When gaseous C2H5I⁻ (doublet, in loosely held pieces, anion of: iodoethane) is calculated with ωB97X-D3(BJ), the zero-point energy is 1.632 eV, the lowest harmonic wavenumber is 53 cm-1 and the highest harmonic wavenumber is 3261 cm-1.
We ran ωB97X-D3(BJ) on gaseous Si(vinyl)F⁻ (doublet, anion of: fluoro(vinyl)silicon) and found that its zero-point energy is 1.168 eV, its lowest harmonic wavenumber is 170 cm-1 and its highest harmonic wavenumber is 3188 cm-1.